DFT results

| Formula | Symmetry | Case | Functional | Remark | Result |
|---|---|---|---|---|---|
| titanium silicide TiSi2 | Fddd, No. 70 | free-standing 1.07 nm thick (001) film, 5-atomic-layer slab with an ordered overlayer of 5.1 H atoms per nm² adsorbed on its upper surface, axes chosen so that a < b < c | RPBE on rescaled r²SCAN geometries | not checked against measurements | E_ads per H atom (vs. ½ H2, negative = exothermic, ZPE excluded) -0.01 eV |
| α-cristobalite SiO2(101) with 4.9 single silanols per nm² | - | reaction O-SiMe2(NMe2)* + H → O-SiMe(NMe2)* + CH4 (ligand's removal by a hydrogen atom; following O-H* + SiMe2(NMe2)2 → O-SiMe2(NMe2)* + HNMe2; the grafted Si is bonded to one O of the surface), 1.63 nm² cell | RPBE//r²SCAN+rVV10 | not checked against measurements | E_ads before reaction (negative = bound) 0.05 eV; net reaction energy including product desorption, from separated reactants to separated products -0.94 eV; reaction energy excluding product desorption (separated reactants to adsorbed products) -0.82 eV; desorption energy of the volatile product -0.12 eV |
| a-InGaZnO (In:Ga:Zn = 2:1:3) | - | O atom (bonded to 1 In and 3 Zn; 3.37 Å from the defect) at an O vacancy (charge 0; the missing O was bonded to 2 In and 2 Zn; nearest metals Zn at 1.6 Å, In at 1.7 Å, In at 2.4 Å, Zn at 2.4 Å and Zn at 3.7 Å) | LAK on r²SCAN geometries | such values missed their lab check; a learned potential made the glass | nuclear quadrupole coupling constant C_Q of ¹⁷O -2.47 MHz |
| amorphous Al2O3 with a surface fluorine density of 7.2 nm⁻² | - | surface F atom (bonded to Al; 0.4 Å above the adsorbate-free surface's top heavy atom) beside intact adsorbed ClF3, at a coverage of 0.90/nm² | r²SCAN ΔSCF on r²SCAN+rVV10 geometries | its lab check passed, but had no case like this; one small patch, and a learned potential made the glass; the surface is metastable, as it has a lower form; partly dissociated, with a bond stretched by over 18%; a bond of the surface opens | F 1s binding energy (referenced to the vacuum level of the adsorbate-free surface, calibrated to one measured line) 692.18 eV |
| interstitial H in amorphous In-Ga-Zn oxide (In:Ga:Zn = 1:4:1) | - | 174-atom sample no. 3 | HISS + transition-state theory with r²SCAN prefactors | a learned potential made the glass; the activation energy is too high, to judge by measurements | log10 D_eff [cm²/s] (T = 100 °C, EF = CBM, trapping at q = -1) -23.3; log10 D_eff [cm²/s] (T = 200 °C, EF = CBM, trapping at q = -1) -18.5; log10 D_eff [cm²/s] (T = 300 °C, EF = CBM, trapping at q = -1) -15.4; log10 D_eff [cm²/s] (T = 400 °C, EF = CBM, trapping at q = -1) -13.2 |
| CuAu-ordered Ga0.5Al0.5As | - | Sb_Ga defect, alloy with an ordered atomic arrangement | DD-RSH-CAM | - | highest stable charge state 2 e |
| amorphous HfO2 with 6.7 OH per nm² | - | reaction O-H* + WCl5 → O-WCl4* + HCl, 1.19 nm² cell | HSE06-D3(BJ)//r²SCAN+rVV10 | r2SCAN+rVV10 missed its lab check on barriers; a higher saddle may lie on the way; includes a rearrangement of the surface; one patch of a glass that a learned potential made; other bonds change too; the saddle may be that of another motion | activation barrier from the adsorbed state 0.79 eV |
| thermal ALD of Al3Sc on Al/Sc-terminated Al3Sc(111) from ScCp2Cl, then Al(CH3)3, then H2 | - | doses: 10 Pa for 2 s then 100 Pa for 10 s then 100 Pa for 10 s, with 5 s purges | a mean-field microkinetic model on r²SCAN+rVV10//rev-vdW-DF2 (worse than guessing on published processes) | this model missed its lab check; the model has no sink for the precursor's carbon, so any that stays limits growth; saturation is unsure, as dense layers rebuild the surface; the cycles deposit an excess of the co-reactant's metal, with solid C favoured; the co-reactant alone keeps depositing its own metal | net Al GPC at 300 °C 2.0 atoms/nm²; net Sc GPC at 300 °C 0.00 atoms/nm²; net Al GPC at 400 °C 74 atoms/nm²; net Sc GPC at 400 °C 0.14 atoms/nm² |
| a-InGaZnO (In:Ga:Zn = 1:3:6) | - | nearest metal to an H on metal at an O vacancy holding one H (charge -1; with two electrons trapped on metals) | LAK on r²SCAN geometries | such values missed their lab check; a learned potential made the glass; some sites may ionize in a larger cell; some sites include a lasting rearrangement of the glass; most sites are probably less stable than at charge +1 | mean absolute ⁶⁷Zn quadrupolar coupling constant C_Q over 4 sites where that atom is Zn 17.2 MHz; min abs(C_Q) of ⁶⁷Zn over 4 sites where the atom is Zn 14.2 MHz; ⁶⁷Zn NMR quadrupolar coupling magnitude abs(C_Q), highest of 4 Zn sites 18.9 MHz; standard deviation (1σ) of the magnitude of the ⁶⁷Zn quadrupolar coupling constant C_Q over 4 Zn sites 2.1 MHz |
| gaseous YHCl2 | - | name: dichlorohydridoyttrium | ωB97M-V//ωB97X-D3(BJ) | - | ΔE_relax (cation, neutral geometry → cation geometry) -0.73 eV; negative-ion energy change on relaxing from the neutral's geometry -0.12 eV |
| amorphous InGaZnO4 | - | O atom (neighbours Ga at 1.86 Å (which has 4 O), Zn at 1.91 Å (4 O), Zn at 1.97 Å (4 O); 2.43 Å from the defect) at interstitial H (charge 0; as H on metal; nearest metals Zn at 1.8 Å, Zn at 2.7 Å, Ga at 3.0 Å, Ga at 3.3 Å and Ga at 3.3 Å) | LAK on r²SCAN geometries | a learned potential made the glass; this form is never the stable one in HSE06 | contact hyperfine parameter for O-17 -57.9 MHz; smallest-magnitude principal value of the ¹⁷O hyperfine tensor -39.1 MHz; oxygen-17 principal hyperfine parameter A of intermediate magnitude -39.7 MHz; principal ¹⁷O hyperfine coupling constant of largest magnitude -95.0 MHz |
| GaAs (space group F-43m) doped with 3.4×10²⁰ cm⁻³ Se occupying 1.56% of the As sublattice | - | neutral dopants on a regular lattice, r2SCAN cell of the dopant-free crystal, SOC off | r²SCAN | the same calculation in HSE06 missed its lab check; the sampled k-points may miss some valleys | blue shift of the absorption edge of the undoped host at the same electron concentration in jellium 0.663 eV; optical effective mass of the undoped host with the same number of electrons added in a jellium background 0.176 m_0; unscreened plasma frequency of the undoped host with the same number of electrons in a jellium background 1.64 eV |
| solution-phase reaction H3PO4 + Ge(OH)3(NH2) → NH3 + P(O)(OH)2(OGe(OH)3) with water as the solvent | - | 1 M undissociated species in pure water, implicit solvent only | DLPNO-CCSD(T)/CBS//B3LYP-D4 plus ωB97M-V/SMD solvation | checked against only a few measurements | reaction free energy at 25 °C -15.1 kJ/mol |
| wurtzite Al0.75Sc0.25N with Zr on 18.8% of the cation sites and compensating vacancies on 6.25% of the cation sites | - | stress-free, one quasi-random Al24Sc12Zr9N48 cell | r²SCAN+rVV10 | - | mean Born effective charge of aluminum at right angles to the c axis 2.71 e; mean transverse (Born) effective charge Z*T of Al for displacement and polarization along c 2.96 e; mean Born effective charge of zirconium at right angles to the c axis 4.08 e; mean transverse (Born) effective charge Z*T of Zr for displacement and polarization along c 4.64 e; mean Born effective charge of scandium at right angles to the c axis 3.12 e; mean transverse (Born) effective charge Z*T of Sc for displacement and polarization along c 3.52 e |
| gas-phase reaction RhCl3 + SiH4 → RhHCl2 + SiH3Cl | - | - | r²SCAN-D4//PBE0-D3(BJ) | not checked against measurements; a ground state's spin is unsure | ΔH_rxn at 298 K -99.7 kJ/mol |
| clean cobalt (0001) surface | - | ordered monolayer of the phosphonic acid C4H11O3P (R-PO(OH)2 → RPO3H* + ½ H2, R = butyl) | r²SCAN+rVV10 on rev-vdW-DF2 geometries | not checked against measurements; a small difference, which magnifies errors | incremental reaction energy per added molecule (3.17 → 3.81 nm⁻², negative if exothermic) -2.5 eV; incremental reaction energy per added molecule (3.81 → 4.76 nm⁻², negative if exothermic) -2.2 eV |
| Al in place of one Si atom 2.7 Å below the Si-terminated hexagonal MoSi2(10-11) surface | - | - | rev-vdW-DF2 | - | signed vertical distance of Al above the clean slab's top atoms -2.74 angstrom; Al displacement from the ideal lattice site 0.03 angstrom; shortest Al–Si distance 2.57 angstrom; shortest Al–Mo distance 2.58 angstrom; net Bader charge of Al 1.64 e; maximum host-atom displacement 0.07 angstrom |
| gaseous SnCl3(NC4H8)⁻ | - | doublet, anion of: trichloro(pyrrolidino)tin | ωB97X-D3(BJ) | - | energy of zero-point vibrations 3.325 eV |
| bcc tantalum Σ17(223)[1-10] symmetrical tilt grain boundary | - | - | r²SCAN | not checked against measurements; may depend on the cell's size | work of separation from the relaxed surface energies of the pristine crystal 4.74 J/m2 |
| TiO2:Ga,H (rutile, 2 Ga_Ti + 2 H_i in 8 f.u.) | - | most stable configuration found, cell and ions fully relaxed, P1 symmetry, ideal rutile axes (a ≤ b) | r²SCAN+rVV10 | this method missed its lab check; undoped rutile TiO2 comes out much too soft | frequency of the soft mode polarized along a 98 cm^-1; soft-mode frequency (E ∥ b) 107 cm^-1; soft-mode wavenumber along c 117 cm^-1; soft-mode dielectric strength normalised to the sum over all polar phonons (E ∥ a) 0.12; soft-mode fraction of the ionic dielectric constant along b 0.30; soft-mode fraction of the ionic dielectric tensor component ε_ion,cc 0.23 |
| a-Si3N4 with an areal density of 4.3 per nm² for NH2 and 4.3 per nm² for NH | - | tetrakis(tert-butoxo)hafnium adsorbed on a full inhibitor layer of butanal (bound by butanal → C4H8O*; 0.9 per nm²), surface cell area 1.16 nm², p = 10 Pa | transition-state theory on ωB97M-V//r²SCAN+rVV10 | not checked against measurements; crowded by its periodic images; one patch of a glass that a learned potential made; the slab has a lower form; with estimated vibrations | log10 of the equilibrium site occupancy (fraction of sites) by the intact molecule at 250 °C, neglecting reactions -2.1 |
| O⁻ formation from gaseous GeOF2 by electron-induced ion-pair dissociation, leaving GeF2⁺ | - | - | PBE0-D3(BJ)//ωB97X-D3(BJ) | not checked against measurements | thermodynamic threshold energy at 0 K 12.87 eV |
| a-SiO2 with OH:Si = 1:6 (Si36O75H6 cell) | - | one H2 molecule, at one cell's bottleneck, in a ring of 10 Si and 10 O atoms, centred 1.65 Å from the nearest atom of the undisturbed glass, closest contact H to H 2.01 Å, at the transition state | r²SCAN+rVV10 | the glass is a bond-switching model | rigid-host harmonic ω_max of the guest 4430 cm^-1; 2nd highest harmonic normal-mode frequency of the gas species with the glass network fixed 640 cm^-1; 3rd highest harmonic eigenfrequency of the guest with the glass immobilised 550 cm^-1; 4th highest harmonic frequency of the guest (host atoms fixed) 490 cm^-1; 5th highest harmonic frequency of the guest (host atoms fixed) 410 cm^-1 |
| SrZn2 | Imma | r2SCAN structure, axes a < c < b | GGA-PBEsol | - | ⟨vF⟩ 5.42 ×10⁵ m/s |
| SrRh2Ge2 | I4/mmm | r2SCAN structure | HSE06 + Boltzmann transport with a constant mean free path | the same calculation in r2SCAN missed its lab check; the mean Hall coefficient's sign depends on the scattering that is assumed | ordinary Hall coefficient for B ∥ a and ωcτ ≪ 1 at 295 K (RH < 0 for electrons) 3.14 ×10⁻¹⁰ m³/C; RH (ordinary, B → 0, B ∥ c, T = 295 K, negative if electron-like) -4.79 ×10⁻¹⁰ m³/C; ordinary RH at 295 K (low-field limit, directional average, negative if electron-like) 0.493 ×10⁻¹⁰ m³/C |
| gas-phase dissociation SiH2(SMe2) → SiH2 + Me2S | - | - | CCSD(T)//ωB97X-D3(BJ) | not checked against measurements | D_0 1.08 eV |
| CaCu5-type Cu5Sr | - | monocrystalline with (10-11) top facet, current flow along [-12-10], zero surface specularity | r²SCAN + a Boltzmann size-effect model | not checked against measurements; its bulk resistivity comes from a calculation that missed its lab check | resistivity of a 5 nm wide square wire at 295 K 36.4 uOhm cm; resistivity of a 10 nm wide square wire at 295 K 25.4 uOhm cm; resistivity of a 20 nm wide square wire at 295 K 19.6 uOhm cm |
| gaseous Al(CF3)2⁺ | - | singlet, rearranged, cation of: bis(trifluoromethyl)aluminium | ωB97X-D3(BJ) | - | smallest Al–C separation 2.127 angstrom |
| W(CH3)6 adsorbed on Si-terminated tetragonal WSi2(112) | - | - | optB88-vdW//rev-vdW-DF2 | the same calculation in rev-vdW-DF2 missed its lab check | adsorption energy E_ads (negative = bound) -0.73 eV; reaction energy of formation from solid tungsten, gaseous CH4 and gaseous H2 6.27 eV |
| Ru(dmbd)(CO)3 adsorbed on Ru(0001) precovered with 7.5 O per nm² | - | 1.59 nm² cell, dmbd: 2,3-dimethylbutadiene | RPBE//rev-vdW-DF2 | the same calculation in rev-vdW-DF2 missed its lab check on clean surfaces; an adsorbed state may be short-lived | adsorption energy E_ads (negative = bound) 0.70 eV |
| gaseous IrCl3(OH)⁻ | - | triplet, anion of: trichloro(hydroxo)iridium | B2GP-PLYP-D3(BJ)//ωB97X-D3(BJ) | the singlet is spin-contaminated, so the true gap is probably about twice this | singlet–triplet electronic energy gap (ES − ET) 0.30 eV |
| 2H-MoS2 | P63/mmc | Ca on Mo's site | HSE | a further charge may be stable | highest stable charge state 0.00 e |